DFT results

Li2SrO2 (P-3m1, No. 164)
functional: RPA@r2SCAN
remark: doubtful: it includes the strain energy of another functional's geometry
formation enthalpy: -2.37 eV atom⁻¹

BaPdP (P-6m2, No. 187)
functional: r2SCAN+rVV10
atomic volume: 24.1 Å3/atom

PtCu (P4/mmm, No. 123), same cell size and shape as PtPd
functional: DFT-PBEsol
ab-plane ρ × λ: 6.272 10⁻¹⁶ Ω m²
out-of-plane (c-axis) ρλ product: 11.51 10⁻¹⁶ Ω m²

CdZnSnSe4 (I-4, No. 82), +2% equibiaxial strain in (001)
functional: PET-MAD-S 1.6 (machine-learned potential)
atomic volume: 28.0 Å3/atom

Au3SiF7 (Cm)
functional: DFT-PBEsol
softest optical mode frequency at q = 0 (negative if unstable): -28.04 cm⁻¹

SrNi (P6_3/mmc, No. 194)
functional: DFT-PBEsol
formation enthalpy: 0.06 eV atom⁻¹

W3NbRh2 (Fmm2, No. 42)
functional: PET-MAD-S 1.6 (machine-learned potential)
softest optical mode frequency at q = 0 (negative if unstable): 84.47 cm⁻¹

TaV5C3 (R3)
functional: DFT-PBEsol
softest optical mode frequency at q = 0 (negative if unstable): 176.7 cm⁻¹
phonon-limited basal-plane resistivity at 300 K: 32.03 uOhm cm
phonon resistivity ρph parallel to c at T = 300 K: 27.82 uOhm cm
electron-phonon coupling parameter: 0.153
conduction-electron mean free path at 300 K: 9.640 nm

Cs2ZrBr5I (I4mm, No. 107)
functional: hybrid DFT (HSE06)
atomic volume: 40.3 Å3/atom

LiZrPtIn (F-43m, No. 216), -1% equibiaxial strain in (001)
functional: AM05
theoretical direct band gap: 1.547 eV

Hg2Zn3S5 (R3m), -1% uniaxial strain along [11-20]
functional: SevenNet-l3i5 (machine-learned potential)
atomic volume: 22.7 Å3/atom

RhPt2Al3 (P4/mmm, No. 123)
functional: DFT-PBEsol
atomic volume: 13.9 Å3/atom

Hf3SSe2Te3 (P3m1), -1.5% biaxial strain in the (0001) plane
functional: r2SCAN+D3(BJ)
atomic volume: 26.8 Å3/atom

KYSTe (R3m, No. 160)
functional: HISS
atomic volume: 30.3 Å3/atom

Sc2MoAl2Ga (C2/m, No. 12)
functional: SCAN+rVV10
atomic volume: 17.7 Å3/atom

Co2C (Pnnm, No. 58), ε_biax = -2.25% in the (001) plane, all other strains zero
functional: WC
DOS near EF (about ±0.2 eV): 0.864 states/eV per atom

Ag2InGaO4 (P-6m2, No. 187)
functional: PET-MAD-S 1.6 (machine-learned potential)
Hill shear modulus: 33.19 GPa
Young's modulus E in the Hill approximation: 91.97 GPa
elastic constant C11: 192.4 GPa
elastic constant C12: 89.66 GPa
elastic constant C13: 79.41 GPa
elastic constant C33: 357.2 GPa

LaPtGe2Sn (I4mm, No. 107)
functional: r2SCAN+rVV10
atomic volume: 21.9 Å3/atom

Fe2Co3Pd (P4mm, No. 99), same cell size and shape as Fe2Co3Ni
functional: GAM
net spin moment: 1.89 Bohr magnetons per atom

AlTe (R3m)
functional: mTASK
theoretical energy gap: 2.10 eV

Rb2LiIrBr6 (P-3m1, No. 164)
functional: DFT-PBEsol
elastic constant C33: 21.24 GPa
elastic constant C44: 1.55 GPa
Hill-averaged Poisson ratio: 0.322
longitudinal acoustic velocity (polycrystalline average): 1.931 km/s
aggregate shear-wave velocity VS: 0.989 km/s
elastic Debye temperature θD: 106.7 K

Ir2InSn (P4/mmm, No. 123)
functional: hybrid DFT (HSE06)
remark: without LO-TO splitting
highest optical phonon frequency at Γ: 198 cm⁻¹

F (Fmmm, No. 69), under 2 GPa pressure
functional: r2SCAN+D3(BJ)
remark: doubtful: two programs disagree under rVV10
atomic volume: 12.4 Å3/atom

cubic SrCl2
functional: GW (G₀W₀@r2SCAN)
theoretical energy gap: 7.70 eV
experiment: band gap = 7.5 eV

Al7As2Sb5 (R3m)
functional: BEEF-vdW
hole conductivity effective mass (directional harmonic mean): 0.228 m0

SrGeSeO6 (P312)
functional: GW (G₀W₀@r2SCAN)
theoretical direct band gap: 5.757 eV

alpha-VIr (Cmmm), +1.2% uniaxial strain along [010]
functional: DFT (r2SCAN)
DOS near EF (about ±0.2 eV): 0.513 states/eV per atom
mean Fermi velocity ⟨vF⟩: 3.085 10⁵ m/s
energy difference ΔE with respect to the unstrained lattice: 1.760 meV atom⁻¹
σ_uniaxial (tensile > 0): 3.576 GPa

CaH4Se2Br2 (C2/m, No. 12)
functional: AM05
theoretical direct band gap: 3.208 eV

MgSnN2 (I-42d, No. 122)
functional: DFT-PBEsol
remark: doubtful
one-third of the trace of the high-frequency dielectric tensor: 6.406
mean κ_lat (T = 300 K): 45.98 W/m-K
in-plane (⊥ c) lattice thermal conductivity at 300 K: 43.30 W/m-K
lattice contribution to the c-axis thermal conductivity at 300 K: 51.35 W/m-K
κl,avg (300 K, no isotope scattering): 51.30 W/m-K
n∞ (orientational average): 2.531

CsCl-type RuAl, ε_biax = +1.5% in the (110) plane, all other strains zero
functional: vdW-DF3-opt2
remark: without LO-TO splitting
highest optical phonon frequency at Γ: 304 cm⁻¹

MgHg3Se4 (I-42m, No. 121)
functional: hybrid DFT (HSE06)
theoretical direct band gap: 0.750 eV

MgPbF6 (Fm-3m)
functional: DFT-PBEsol
electron effective mass: 0.59 m0